When the (110) facet of calcium platinum hydride CaPtH₄ (Immm) (thickness t = 12.0 Å) is calculated with r2SCAN+rVV10+SOC, the electron affinity is 3.8 eV.
When a (001) film of AuBiO2 (about 12 Å thick (on the ordered crystal's own axes)) is calculated with PBEsol+D3(BJ), the electron affinity is 3.2 eV.